DFT results

[HSE06 on r2SCAN geometries] amorphous In-Ga-Zn-O (In:Ga:Zn = 1:1:2), O atom (bonded to 4 Zn; 3.64 Å from the defect) at an O vacancy holding one H (charge -1; as H on metal; the missing O was bonded to 1 In, 1 Ga and 2 Zn; nearest metals In at 1.6 Å, Ga at 1.6 Å, Zn at 2.5 Å, Ga at 2.9 Å and Zn at 2.9 Å) (remark: such values missed their lab check; a learned potential made the glass; metals trap two of the electrons, and in HSE06 such forms are almost never as stable as charge +1): ¹⁷O quadrupolar coupling constant C_Q = 3.17 MHz
[r2SCAN+rVV10] AbBcBbA BcCaCcB-stacked bilayer MoSi2N4 with parallel layer orientation, under a vertical pressure of 1 GPa, sites lettered from the bottom, anions in capitals (remark: not checked against measurements): spacing of the atomic planes bounding the van der Waals gap = 2.911 Å, potential step (top vacuum minus bottom vacuum) = 159.4 mV, in-plane rigid-layer mode frequency = 20.7 1/cm, layer-breathing mode (LBM) frequency for rigid layers = 39.1 1/cm, electrostatic potential offset Δφ of the upper layer relative to the lower (averaged over atomic positions) = 154.9 mV, Δn_e transferred from the lower to the upper layer = -3.32 ×10¹² cm⁻²
[DFT-r2SCAN] nickel substituting for cobalt at the coincidence interface between Si-terminated CoSi2(111) and β-Si3N4(0001), substituting on the most compressed Co site, one solute atom per 0.49 nm², matched at 4:1 surface cells, rotated by 0°, Si3N4 strained by -1.2% and -1.2% (remark: not checked against measurements; an idealized interface, with no sites tried inside the Si3N4; depends on the coverage, as the cell is narrow): E_seg vs. substitutional solute in bulk CoSi2 (E_seg < 0: segregation favored) = 0.18 eV
[r2SCAN on r2SCAN+rVV10 geometries] a-HfSiO4, reaction Hf-O + HBr → Hf-Br + H-O of one molecule with one Hf-O bond, at one 2.11 Å bond picked as typical, with the attacked Hf bonded to 6 O, and the leaving O to 1 Si and 2 Hf at angles of 92° and 135° to the bond (remark: barely checked against measurements; a learned potential made the glass; probably about 0.2 eV too low, to judge by coupled cluster on molecules; the search is unsure in glasses with a metal; the attacked bond doesn't fully break): barrier height ΔE‡ relative to the infinitely separated molecule and glass = 1.94 eV
[rev-vdW-DF2] adsorbed SiHCl3 on NiSi(111) (mixed Ni/Si termination, Cl precoverage 6.9 nm⁻²), 1.16 nm² cell: adsorbate net charge from Bader charge analysis = 0.00 e, adsorbate-induced work function change = 0.18 eV, maximum harmonic vibrational wavenumber of the adsorbate = 2203 1/cm
[optB88-vdW//rev-vdW-DF2] H transfer to the surface (SiHCl3* → SiCl3* + H*) on the Si-terminated (112) slab of tetragonal MoSi2 with a preadsorbed Mo layer of 19.4 atoms nm⁻², 1.24 nm² cell (remark: the same calculation in rev-vdW-DF2 missed its lab check on clean surfaces' barriers; the path may rise further; only an estimate, as no saddle converged; further bonds break past the saddle): apparent activation barrier, referenced to the gas-phase reactant = -0.92 eV
[ωB97M-V/SMD//B3LYP-D4] second transition structure in the reaction where H3PO4 cleaves the Si–N bond of SiF3–NHSiH3 (a molecular model of silicon nitride) in water, 6 further explicit waters, etchant at 1 mol/L, associative path; at this point: H transfer: WBI(Si–N_leaving) = 0.63, IAO net charge q(Si) of the central atom = 2.00 e, IAO partial charge of the leaving nitrogen atom = -1.07 e
[B3LYP-D4/C-PCM] first transition state in the aqueous cleavage of the Si-H bond of Si(CH3)3-H (a cluster model of hydrogen-rich SiC or SiCO) by F⁻, 3 further explicit waters, etchant at 1 mol/L, associative path; at this point: Si-F forms: d(Si–H) for the bond to the leaving group = 1.576 Å, imag. freq. (abs. value) = 102 1/cm, Si-F distance (forming bond) = 2.148 Å, angle of the bond being formed to the leaving-group bond = 174 deg
[r2SCAN+rVV10] α-cristobalite SiO2(101) with 4.9 single silanols per nm², reaction B-O-H* + InMe3 → B-O-InMe2* + CH4 (next cycle's ligand exchange; following O-H* + BCl3 → O-BCl2* + HCl and then O-BCl2* + H2O → O-BCl(OH)* + HCl and then O-BCl(OH)* + H2O → O-B(OH)2* + HCl; the grafted B is bonded to one O of the surface), 1.63 nm² cell (remark: other bonds change too): zero-point vibrational energy (ZPVE) correction to the energy of reaction, from separated reactants to separated products = 0.04 eV
[BEEF-vdW on rescaled rev-vdW-DF2 geometries] F at a subsurface interstitial site of Si-terminated Mo3Si(110), the most weakly bound atom of an adsorbed layer of 4.4 F atoms/nm² (3 per cell), with the others left on the surface, most stable site up to 2.15 Å deep (remark: the same calculation in rev-vdW-DF2 missed its lab check on pure metals): E_rel with respect to F_ads = 5.18 eV
[r2SCAN + transition-state theory] H interstitial in amorphous Ga2O3, 180-atom sample no. 8 (remark: a learned potential made the glass; the activation energy is too high, to judge by measurements): log10 D_eff [cm²/s] (T = 100 °C, E_F = CBM, trapping at q = -1) = -18.3, log10 D_eff [cm²/s] (T = 200 °C, E_F = CBM, trapping at q = -1) = -14.7, log10 D_eff [cm²/s] (T = 300 °C, E_F = CBM, trapping at q = -1) = -12.4, log10 D_eff [cm²/s] (T = 400 °C, E_F = CBM, trapping at q = -1) = -10.8
[PBEsol on r2SCAN+rVV10 geometries] Ca/Hf co-doped BaTiO3 perovskite (4 Ca replacing Ba and 4 Hf replacing Ti per 8 f.u.), one quasi-random cell, stress-free, space group P1, pseudocubic axes a ≤ b ≤ c (remark: not checked against measurements): mean O Born charge Z* parallel to a = -2.90 e, average Born dynamical charge of O along b = -2.88 e, average c-axis Born charge of oxygen = -2.73 e